Computed values

At the r2SCAN level, a free-standing (111) nanofilm (thickness 3.1 nm) of Cu [Fm-3m] (15 atomic layers, with 9 O atoms/nm² adsorbed in an ordered layer on the top face, 300 K, current along [10-1]) (remark: not checked against measurements; magnetic here, unlike the bulk, perhaps spuriously; functionals differ widely on its moments) shows a ballistic conductance per width of 33.7 G₀/nm, a ballistic conductance per cross-sectional area of 0.844 ×10¹⁵ S/m², a ratio to the bulk's ballistic conductance per area of 0.718, a ratio to the bulk's conductivity (at the same constant relaxation time) of 0.568, a share of the ballistic conductance in the majority spin channel of 51 % and a ratio to the clean film's ballistic conductance (along the same crystal direction) of 0.724. At the r2SCAN on HSE06 geometries level, a nickel-on-titanium substitution (Ni_Ti) in rutile TiO2 (charge +2, spin 1, about Cs symmetry, nucleus: O with 1 Ni at 1.87 Å and 2 Ti at 1.92 to 2.09 Å, 2.62 Å from the atom with the most spin) (remark: a lower, rearranged state exists; the ground state is unsure; in a test radical the isotropic part was over 25% off the all-electron value) shows an isotropic ¹⁷O hyperfine coupling a of -4.88 MHz and an axial ¹⁷O hyperfine coupling b (A∥ = a + 2b) of -1.65 MHz. According to rev-vdW-DF2, an ordered monolayer of the aminosilane C16H34F3NSi (O-H* + R-SiMe2(NMe2) → O-SiMe2R* + HNMe2, R = 12,12,12-trifluorododecyl) on hydroxylated α-Al2O3(0001), with 15.3 bridging OH per nm² (2.04 molecules per nm², 2 per cell) (remark: this kind of calculation missed its lab check) has a monolayer thickness (from the uncoated surface's top atom to the molecules', not counting H) of 9.7 Å. At the RPBE//r2SCAN+rVV10 level, the etch step (*O)SiF3 + HCl(g) + H2O(g) → *OH + H2O(g) + SiClF3(g) (HCl breaking the last Si-O back bond, with H2O as the proton's relay; once the site has reacted with 2 HF) on α-cristobalite SiO2(101) with 4.9 single silanols per nm² (1.63 nm² cell) (remark: not checked against measurements; a proton is already shared or passed in the adsorbed state) shows a co-adsorption energy of both molecules before reaction (negative if bound) of -0.25 eV. At the ωB97M-V//ωB97X-D3(BJ) level, gaseous In(NMe3) (name: (trimethylamine)indium) (remark: not checked against measurements) shows an adiabatic electron affinity (the anion is in loosely held pieces) of 0.02 eV and an anion vertical detachment energy (the anion is in loosely held pieces) of 0.33 eV. At the G0W0@ωB97X-D3(BJ)//ωB97X-D3(BJ) level, gaseous SiF3(NMe2) (name: (dimethylamino)trifluorosilane) shows a binding energy of occupied level 7 (counted from the highest, with levels of like energy grouped) of 16.2 eV, a binding energy of occupied level 8 (counted from the highest, with levels of like energy grouped) of 16.4 eV, a binding energy of occupied level 9 (counted from the highest, with levels of like energy grouped) of 16.5 eV, a binding energy of occupied level 10 (counted from the highest, with levels of like energy grouped) of 16.5 eV, a binding energy of occupied level 11 (counted from the highest, with levels of like energy grouped) of 17.8 eV and a binding energy of occupied level 12 (counted from the highest, with levels of like energy grouped) of 18.1 eV. At the rev-vdW-DF2 level, Ti(CH3)Cl3 adsorbed on Si-terminated C54-TiSi2(111) precovered with 3.7 N(CH3)2 per nm² (1.36 nm² cell) shows a Ti-C bond length within the adsorbate of 2.05 Å, a C-H bond length within the adsorbate of 1.10 Å and a longest Ti-Cl bond length within the adsorbate of 2.23 Å. At the optB86b-vdW on r2SCAN geometries level, solute Ge atoms in Hf [P6_3/mmc] (remark: the same calculation in r2SCAN missed its lab check on differences between solutes) shows an equilibrium activation energy of diffusion by vacancies, from its most stable site of 2.99 eV.